First-principles data

According to HSE06 on r2SCAN geometries, an In atom (bonded to 6 O at 2.07 to 2.44 Å) in amorphous In-Ga mixed oxide with a molar In-to-Ga ratio of 1:5 (defect-free, quenched sample 5) (remark: such values missed their lab check, which had only other elements; a learned potential made the glass) has a ¹¹⁵In C_Q of 354 MHz.
According to DD-PBE0 on HSE06 geometries, the Al–Cl complex (Al_Zr–Cl_O) in monoclinic zirconium dioxide (charge -1, spin 1/2, on the O site with 3 Zr at a mean 2.09 Å, about C1 symmetry, nucleus: Zr with 7 O at 2.05 to 2.30 Å, 3.29 Å from the atom with the most spin) (remark: not checked against measurements) has a ⁹¹Zr quadrupole coupling constant C_Q of -21.9 MHz.
According to r²SCAN, gadolinium- and silicon-doped Pca2_1 Hf0.5Zr0.5O2 with the two dopants on 6.25% and 3.12% of the cation sites respectively and 1.56% of the O sites vacant for charge compensation (stress-free, one quasi-random Zr15Hf14Gd2SiO63 cell) has a mean static dielectric constant at fixed strain of 25.0, a static dielectric constant along the long a axis at fixed strain of 20.9, a constant-strain static dielectric constant, b-axis component of 26.6 and a low-frequency dielectric constant along [001], the polar axis, at constant strain of 27.5.
According to r2SCAN + T-matrix, C on O's site in wurtzite ZnO (space group P63mc) (charge +4, C relaxed off the site, like an interstitial beside a vacancy) (remark: not checked against measurements; the defect's scattering is probably a little low; a charged defect's resonance can depend on the cell's size; rough, as an atom is too loosely held to be harmonic) has a lowest phonon resonance frequency (sharp or broad resonance) in the scattering phase shifts of 0.70 THz.
At the r²SCAN level, Cd migration by the vacancy mechanism in OsAl (space group Pm-3m) (on Al's site, paired with a vacancy of Al) (remark: in the lowest pair an atom of Os has filled the Al vacancy and left its own site empty) shows a Bader charge of Cd in the lowest-energy configuration of 0.23 e, a magnetic moment of the cadmium atom in the minimum-energy configuration of 0 μ_B, a ground-state relaxation volume of 4.3 Å³, a minimum Cd-Os distance in the ground state of 2.64 Å and a minimum Cd-Al distance in the ground state of 2.86 Å.
According to r2SCAN+rVV10 on rescaled rev-vdW-DF2 geometries, the N-terminated (10-11) surface of epsilon-phase TaN containing one Pt-on-Ta point defect at a depth of 3.3 Å (remark: the same calculation in rev-vdW-DF2 missed its lab check on pure metals) has a substitution energy E_sub (Pt on the Ta site, elemental solid reference states) of 4.09 eV.
At the harmonic transition-state theory on optB88-vdW//rev-vdW-DF2 level, the reaction CH3CH2CH2* → CH3CHCH2* + H* on Al/Ru-terminated RuAl(110) (remark: the same calculation in rev-vdW-DF2 missed its lab check on barriers) shows a log₁₀ of the forward rate constant k_f (s⁻¹) at 200 °C of 12.7, a log₁₀ of the forward rate constant k_f (s⁻¹) at 300 °C of 12.8, a log₁₀ of the forward rate constant k_f (s⁻¹) at 400 °C of 12.9 and a log10(k_rev/s⁻¹) at 300 °C, per site at unit coverages of 7.6.
At the PBE0-D3(BJ)//ωB97X-D3(BJ) level, the gas-phase dissociation Ti(OMe)4(AsH3) → Ti(OMe)3(AsH3) + OCH3 (remark: not checked against measurements) shows a bond dissociation energy at 0 K of 3.92 eV.
According to ωB97X-D3(BJ), gaseous Mo((CH3)3CN)2(N(CH3)2)(NH2NH) has a molecular dipole moment of 1.89 D.
At the binary-encounter-Bethe (BEB) theory on G0W0 levels//ωB97X-D3(BJ) level, gaseous PH2(SH) (name: (sulfanyl)phosphine) (remark: not checked against measurements) shows an electron energy at the peak of the ionisation cross section of 60 eV.
At the HSE06 ΔSCF on r2SCAN geometries level, Lu on Hf's site next to interstitial Cu in monoclinic HfO2 (space group P21/c) (charge 0, atom: Cu with 4 O at 1.89 to 2.38 Å, 3 Hf at 2.60 to 2.83 Å and 1 Lu at 2.70 Å, part of the defect) (remark: such values missed their lab check, which had only other elements) shows a Cu 2p core-level shift with respect to Cu_Hf in the -3 charge state of 3.07 eV.
At the PBEsol level, O diffusing along the Σ11 (113)[1-10] STGB of fcc Ir (remark: the same calculation in r2SCAN missed its lab check) shows an interstitial O migration energy along [1-10] of 1.09 eV and an interstitial O migration energy along [33-2] of 1.86 eV.
According to harmonic transition-state theory on r2SCAN+rVV10//rev-vdW-DF2, the reaction Cu(P(CH3)3)(Cp)* → Cu(cyclo[CCHCHCHCH])(P(CH3)3)* + H* on Al-terminated θ-CuAl2(001) precovered with 2.7 CH3CH(CH2)CH3 per nm² (1.83 nm² cell) (remark: the same calculation in rev-vdW-DF2 missed its lab check on clean surfaces' barriers; the surface itself rearranges; a bond is so stretched that an adsorbate may be little more than its pieces; the layer rearranges into a higher form than its reference, and a lower one may exist; the barrier may be far too high, as the path may not begin at the reactant's lowest pose; the search may have missed a lower arrangement of the layer; may be too fast, as any rise to the separated fragments isn't counted) has a log₁₀ of the forward rate constant k_f (s⁻¹) at 200 °C of 5.8, a log₁₀ of the forward rate constant k_f (s⁻¹) at 300 °C of 7.4 and a log₁₀ of the forward rate constant k_f (s⁻¹) at 400 °C of 8.6.
At the transition-state theory on r2SCAN+rVV10 level, the ligand transfer F* + SiCl2(CH3)2 → Cl* + SiFCl(CH3)2, which hands Cl to a top Li atom (originally bonded to 5 F) on LiF(100) slab (1.18 nm² cell) (remark: this method missed its lab check on barriers; a lower path may exist; the products lie above the transition state) shows a log10 of the rate coefficient in s⁻¹ for crossing the activation barrier from the adsorbed state, 150 °C of 1.9, a log10 of the rate coefficient in s⁻¹ for crossing the activation barrier from the adsorbed state, 250 °C of 4.0 and a log10 of the rate coefficient in s⁻¹ for crossing the activation barrier from the adsorbed state, 350 °C of 5.3.
At the harmonic transition-state theory on rev-vdW-DF2 level, the reaction MoH2Cp2* → MoHCp2* + H* on Mo(321) precovered with 1.8 (Cp) per nm² (1.67 nm² cell) (remark: this method missed its lab check on clean surfaces' barriers; an adsorbate's ring lies on the surface, and has nearly left its metal; an adsorbed state may be short-lived; it may split as it lands; may be too fast, as any rise to the separated fragments isn't counted) shows a log₁₀ of the forward rate constant k_f (s⁻¹) at 200 °C of 13.0, a log₁₀ of the forward rate constant k_f (s⁻¹) at 300 °C of 13.1 and a log₁₀ of the forward rate constant k_f (s⁻¹) at 400 °C of 13.1.
At the harmonic transition-state theory on r2SCAN+rVV10//rev-vdW-DF2 level, WF6* dissociation to WF5* + F* over F-precovered (14.5 nm⁻²), Si-terminated tetragonal WSi2(112) (1.24 nm² cell) (remark: the same calculation in rev-vdW-DF2 missed its lab check on clean surfaces' barriers; the barrier may be too high, as the path starts above the reactants' lowest state; the surface itself rearranges; counts from the reactant's rearranged layer; the top may be too high, as its layer is in a higher form than the reactant's; may include a further rebuilding of the surface; no saddle, and the path may rise further; may be too fast, as any rise to the separated fragments isn't counted) shows a common logarithm of the reaction probability per surface collision from the gas phase at 300 °C, layer blocking not included of -9.8.
At the HSE06 level, O_i point defect near the interface of a-HfO2 on a-In2O3 (2.3 Å into the amorphous In2O3 from interface 2, bonded to 1 In + 1 O at charge +2, bonded to 3 In at charge -2) (remark: one site in one model; the glass itself may hold the carrier; not converged with the cell's size; this method missed its lab check; includes rebonding) shows a vertical charge transition level above the VBM of amorphous In2O3 (charge +1 → 0) of 3.03 eV, a Franck-Condon shift in the final state of the +1 → 0 charge transition of 1.62 eV and a configuration coordinate displacement ΔQ for the +1/0 transition of 12.6 amu^½ Å.
According to r2SCAN+rVV10, Y-substituted Pbca Hf0.5Zr0.5O2 (antipolar orthorhombic), Y/(all cations) = 12.5%, compensating O vacancy site fraction = 3.12% (clamped to the polar phase's (001) plane at -2% biaxial strain, in its own lowest orientation, one quasi-random Hf14Zr14Y4O62 cell) (remark: not checked against measurements) has a short lattice constant of the pseudocubic cell of 4.977 Å, a length of the middle pseudocubic axis of 5.150 Å and a maximum pseudocubic lattice parameter of 5.287 Å.
According to r2SCAN+rVV10, (001)-oriented polar orthorhombic Hf0.5Zr0.5O2 (space group Pca2_1) between short-circuited (110)-oriented tungsten electrodes (8 cation planes thick, ordered alloy, bcc W strained to fit the film, abrupt single-domain model, polarization counted from cubic fluorite, with Mo in place of the metal of the electrode's first plane at its top interface, polarized toward the top interface) (remark: not checked against measurements) has a normal component of the electric field within the film (negative if directed against the polarisation) of 0.5 MV/cm.
At the r2SCAN on r2SCAN+rVV10 geometries level, intact adsorbed SiHCl3 on AlN(10-10) (clean surface) (coverage 1.08 per nm²) (remark: partly dissociated, with a bond stretched by over 18%; at best metastable, as a reacted form is lower) shows a ΔVL on adsorption with respect to the adsorbate-free substrate of 0.50 eV.
According to r2SCAN on HSE06 geometries, the B–O complex (B_Si–O_N) in sinoite (disilicon dinitride oxide) (charge -1, spin 1/2, about C1 symmetry, nucleus: Si with 1 O at 1.64 Å, 3 N at 1.71 to 1.78 Å and 1 B at 2.27 Å, 2.27 Å from the atom with the most spin) (remark: this charge is never the stable one; the isotropic part lacks core polarization) has a ²⁹Si a_iso of -9.95 MHz and an anisotropic HF interaction constant b for ²⁹Si (defined by A∥ = a + 2b) of -11.8 MHz.
At the HSE06-D3(BJ)//r2SCAN+rVV10 with a ωB97M-V cluster correction level, the reaction NH3 → NH2* + H* (dissociative adsorption) on bare (0001) face of low quartz (SiO2) terminated by siloxane groups (1.44 nm² cell) (remark: r2SCAN+rVV10 missed its lab check on barriers; another bond may react more easily; may be largely strain; the saddle may be that of another motion) shows an energy barrier relative to the adsorbed reactants of 2.26 eV, a ΔE_TS (vs. separated reactants) of 2.07 eV, an activation energy of the backward reaction of 0.36 eV and an overall barrier E_b (biggest climb from any state to a downstream state in the energy diagram) of 2.26 eV.
At the PBEsol on HSE06 geometries level, the Bi–P complex (Bi_Ge–P_Ge) in diamond-cubic germanium (space group Fd-3m, #227) (at the measured lattice, charge +1, spin 1/2, about Cs symmetry, nucleus: P with 3 Ge at 2.37 to 2.38 Å and 1 Bi at 2.76 Å, part of the defect and with the most spin) (remark: this charge is never the stable one) shows a spin-up minus spin-down electron count in the atom's Voronoi cell of 0.147 electrons.
According to DD-RSH-CAM, Er substituting for Al in zinc-blende aluminium phosphide (space group F-43m, #216) (remark: this charge state isn't settled) has a closest erbium–phosphorus distance, charge state +2 of 2.71 Å, an Er dopant offset from the lattice site at q = +2 of 0.88 Å, a closest erbium–phosphorus distance, charge state +1 of 2.64 Å, an Er dopant offset from the lattice site at q = +1 of 0.52 Å, a closest erbium–phosphorus distance, charge state 0 of 2.60 Å and an Er dopant offset from the lattice site at q = 0 of 0.13 Å.
At the LC-ωPBE-D3(BJ)/SMD//B3LYP-D4 level, the aqueous cleavage of the Si-H bond of SiF3-H by F⁻ with NH4⁺ (3 further explicit waters, etchant at 1 mol/L, its parts already together, associative path) (remark: this method missed its lab check) shows an overall free-energy barrier ΔG‡ (25 °C, largest climb from the reactants or any earlier minimum) of 61.7 kJ mol⁻¹ and a log10 of the Eyring rate constant per bond (s⁻¹) at 25 °C and 1 M preassociated etchant of 2.0.
According to RPBE//r2SCAN+rVV10, the reaction GeH4(g) → GeH3* + H* (dissociative adsorption; GeH3 goes to the Ga atom and H to the As atom) at two bonded surface atoms (bare Ga and bare As) on clean (110) surface of GaAs (1.35 nm² cell) (remark: r2SCAN+rVV10 missed its lab check on barriers) has an activation barrier relative to the adsorbed state of 1.19 eV, an energy of the transition state above the separated reactants of 1.32 eV, a barrier for the reverse reaction of 0.77 eV and a max(E_j − E_i) over all states i and later states j of the reaction path of 1.32 eV.
According to r²SCAN, a Zn atom (bonded to 4 O; 3.56 Å from the defect) at two interstitial H from a split H2 (charge 0; as one H on metal and a hydroxyl; the metals nearest to either H are Zn at 1.6 Å, Zn at 2.3 Å, Zn at 2.4 Å, Zn at 2.4 Å and Zn at 2.6 Å) in amorphous In-Zn mixed oxide with a molar In-to-Zn ratio of 1:3 (remark: such values missed their lab check; a learned potential made the glass) has a C_Q (e²qQ/h) of ⁶⁷Zn of -14.5 MHz and an asymmetry parameter of the nuclear quadrupole interaction of 0.69.
At the CCSD(T)//ωB97X-D3(BJ) level, gaseous PH2(NiPr2) (name: (diisopropylamino)phosphine) (remark: not checked against measurements; the ion is at best metastable) shows an IP_ad of 7.48 eV.
According to r2SCAN on r2SCAN+rVV10 geometries, a surface Ga atom (bonded to 3 N, and to O of the adsorbate; level with the adsorbate-free surface's top heavy atom) beside intact adsorbed W(CO)6 on GaN(10-10) (clean surface) (coverage 1.01 per nm²) (remark: at best metastable, as a reacted form is lower) has an initial-state Bader charge of Ga (no core hole) of 1.65 e and a Bader atomic charge q(Ga) in the core-hole final state, hole charge counted of 1.95 e.
At the PBEsol on rescaled r2SCAN geometries level, C trapped at a vacancy of Hf in hafnium diboride (space group P6/mmm, #191) (remark: not checked against measurements) shows a log₁₀(N_vac/N_host) for a trapped C fraction of 0.5 at T = 100 °C of -26.2, a log₁₀(N_vac/N_host) for a trapped C fraction of 0.5 at T = 400 °C of -15.2 and a log₁₀(N_vac/N_host) for a trapped C fraction of 0.5 at T = 800 °C of -10.2.
At the HSE06 on r2SCAN geometries level, an O atom (bonded to 1 Ga and 2 Zn; 2.96 Å from the defect) at interstitial H (charge +1; as a hydroxyl; nearest metals Ga at 2.4 Å, Ga at 2.5 Å, Ga at 2.6 Å, In at 2.8 Å and Zn at 2.8 Å) in amorphous mixed oxide of indium, gallium and zinc in the atomic proportions 2:3:1 (remark: such values missed their lab check; a learned potential made the glass) shows a ¹⁷O quadrupolar coupling constant C_Q of 4.19 MHz.
According to HSE06 on r2SCAN+rVV10 geometries, Sc+V co-substituted ZrO2 with the tetragonal P42/nmc structure (cation-site fractions: 3.12% Sc, 3.12% V) (stress-free, one quasi-random Zr30ScVO64 cell) (remark: not checked against measurements) has a theoretical energy band gap (counting any defect levels) of 4.07 eV.